Relaxed structures from a DFT study of the reaction Ni(CH2CHCH2)2* → Ni(CH2CHCH2)(CH2CCH2)* + H* on Si-terminated NiSi2(111) precovered with 7.8 H per nm²

They can include metastable forms and reference structures, such as a clean host or a free molecule. Learned potentials proposed many of the starting structures, and made any amorphous part.

A slab (H9Ni36Si72), relaxed in rev-vdW-DF2 with the first 54 atoms held:
117
Lattice="11.5344 0 0 -5.7672 9.9891 0 0 0 27.5" pbc="T T F"
Si 0 2.22 6
Si 3.845 2.22 6
Si 7.69 2.22 6
Si -1.922 5.55 6
Si 1.922 5.55 6
Si 5.767 5.55 6
Si -3.845 8.879 6
Si 0 8.879 6
Si 3.845 8.879 6
Ni 1.922 1.11 6.785
Ni 5.767 1.11 6.785
Ni 9.612 1.11 6.785
Ni 0 4.44 6.785
Ni 3.845 4.44 6.785
Ni 7.69 4.44 6.785
Ni -1.922 7.769 6.785
Ni 1.922 7.769 6.785
Ni 5.767 7.769 6.785
Si 0 0 7.57
Si 3.845 0 7.57
Si 7.69 0 7.57
Si -1.922 3.33 7.57
Si 1.922 3.33 7.57
Si 5.767 3.33 7.57
Si -3.845 6.659 7.57
Si 0 6.659 7.57
Si 3.845 6.659 7.57
Si 1.922 1.11 9.139
Si 5.767 1.11 9.139
Si 9.612 1.11 9.139
Si 0 4.44 9.139
Si 3.845 4.44 9.139
Si 7.69 4.44 9.139
Si -1.922 7.769 9.139
Si 1.922 7.769 9.139
Si 5.767 7.769 9.139
Ni 0 0 9.924
Ni 3.845 0 9.924
Ni 7.69 0 9.924
Ni -1.922 3.33 9.924
Ni 1.922 3.33 9.924
Ni 5.767 3.33 9.924
Ni -3.845 6.659 9.924
Ni 0 6.659 9.924
Ni 3.845 6.659 9.924
Si 0 2.22 10.709
Si 3.845 2.22 10.709
Si 7.69 2.22 10.709
Si -1.922 5.55 10.709
Si 1.922 5.55 10.709
Si 5.767 5.55 10.709
Si -3.845 8.879 10.709
Si 0 8.879 10.709
Si 3.845 8.879 10.709
Si -1.892 3.303 12.259
Si 1.948 3.314 12.273
Si 5.802 3.313 12.271
Si 0.033 6.643 12.264
Si 3.877 6.648 12.293
Si -3.819 6.66 12.271
Si -5.746 9.964 12.296
Si -1.89 9.968 12.275
Si 1.963 9.96 12.291
Ni 3.873 2.2 13.019
Ni -1.893 5.525 12.995
Ni 0.03 2.201 13.062
Ni 7.729 2.204 13.054
Ni 1.945 5.529 13.061
Ni 5.813 5.529 13.056
Ni -3.808 8.882 13.105
Ni 0.028 8.851 13.069
Ni 3.879 8.853 13.156
Si 5.792 1.095 13.796
Si 9.642 1.105 13.849
Si 0.026 4.418 13.824
Si 3.881 4.408 13.802
Si 7.731 4.417 13.836
Si -1.89 7.733 13.823
Si 1.94 7.735 13.844
Si 1.969 1.119 13.87
Si 5.82 7.731 13.856
Si -1.884 5.501 15.315
Si 0.037 2.211 15.427
Si 3.922 2.205 15.398
Si 7.724 2.214 15.433
Si 1.946 5.495 15.441
Si 5.842 5.478 15.435
Si 0.02 8.83 15.455
Si -3.77 8.864 15.49
Si 3.881 8.825 15.584
Ni 5.809 1.081 16.058
Ni 0.027 4.394 16.137
Ni 3.897 4.391 16.068
Ni -1.884 7.693 16.124
Ni 1.988 1.14 16.175
Ni 9.658 1.101 16.155
Ni 7.757 4.402 16.162
Ni 1.924 7.703 16.154
Ni 5.853 7.705 16.161
Si -1.879 3.358 16.923
Si -3.739 6.572 16.911
Si -0.029 6.571 16.918
Si 3.891 6.575 16.873
Si -1.84 9.943 16.905
Si -5.705 9.954 16.863
Si 1.931 9.967 16.869
Si 5.779 3.265 16.967
Si 1.998 3.373 17.006
H 2.006 1.628 17.639
H 9.658 1.857 17.645
H 1.254 7.308 17.656
H 6.501 7.304 17.657
H 3.848 6.683 18.369
H -1.853 9.861 18.404
H 1.99 9.894 18.367
H 5.786 9.912 18.361
H 1.934 3.665 18.479
